DFT results

r2SCAN+rVV10 predicts that β-MoGe2 has a bulk modulus B of 183 GPa. DD-r2SCANH with spin-orbit coupling predicts that LiBiOTe [P4/nmm] has a DD-r²SCANH E_g(min. direct) − E_g(fundamental) of 0.08 eV. DFT-HSE06 predicts that SrHPO4 [P1] has a computed smallest valence-to-conduction band separation at the same k-point of 7.06 eV, a theoretical density of 3.50 g/cm^3 and an energy relative to competing phases of 2 meV/atom. In the lab, SrHPO4 (phase not stated) shows a density of 3.544 g/cm³ (288 K). DFT-r2SCAN gives GaTa2Hf2C3 [P63/mmc] a heat of formation of -0.84 eV per atom. a learned potential, quasi-harmonic to first order, on a structure that the potential relaxed and DFT didn't predicts that Sn8PtSr7O24 [P4mm] has a mean linear thermal expansivity at 300 K calculated with a machine-learned force field (MLFF) of 7.3 ppm/K, an average linear CTE (300–1000 K, MLIP) of 8.6 ppm/K, a Grüneisen γ (300 K, ML potential) of 1.42, a thermal pressure coefficient at 300 K from a machine-learning potential of 3.56 MPa/K, an a-axis CTE at 300 K (MLIP) of 7.8 ppm/K and a linear thermal expansivity parallel to b at T = 300 K (machine-learned force field) of 7.8 ppm/K. an estimate of Ce³⁺'s light (r2SCAN+U ΔSCF and a learned potential's force constants) gives LaBa2BO5 [I4/mcm] (remark: in a strongly distorted host) a predicted Stokes shift ΔS of the Ce³⁺ activator of 0.26 eV and an est. emission FWHM per band (Ce³⁺ doublet, 300 K) of 207 meV. DFT-r2SCAN gives (COTe)(CO2)7 [R3] a heat of formation of -1.20 eV per atom. r2SCAN+rVV10 gives Sc2Mg2O5 [R-3m] a heat of formation of -3.37 eV per atom. DFT-r2SCAN gives Cd2MgO3 [C2/m] a modulus of rigidity (G) of 66 GPa and a modulus of elasticity in tension of 173 GPa. HSEsol gives ZnMgO2 [R-3m] a computed electronic band gap of 4.59 eV. In experiments on Mg0.5Zn0.5O (alloy), the band gap is 4.5 eV (film). r2SCAN+rVV10 predicts that a (11-20)-oriented surface of Ti9GeAs8 [P-6m2] has a surface formation energy of 1.74 J m-2. DFT-r2SCAN gives a (001)-oriented surface of CdHg3Pd4 [I4/mmm] a surface formation energy of 1.11 J m-2. DFT-r2SCAN gives CaPtSiO5 [P212121] a net magnetization of 0.00 μB per atom. r2SCAN+rVV10 gives a neutral Bi vacancy in CaBi2O4 [C2/m] (Bi-rich) a formation energy of 5.53 eV. r2SCAN+rVV10 gives CuRbSiTe2Se [C2221] a percentage of total facet area from the dominant form in the equilibrium morphology of 53 % and a flatness of the minimum-surface-energy crystal shape of 1.1. r2SCAN+rVV10 gives a (310)-oriented surface of Ti3HfBa4O12 [I4mm] (remark: from the mean of two faces 0.7 eV apart; a learned potential puts a cut that couldn't be used 0.15 J/m² lower; the crystal distorts in a learned potential) an electron affinity χ from a semilocal functional of 3.07 eV and an ionization energy (IE) calculated with a semilocal XC functional of 5.59 eV.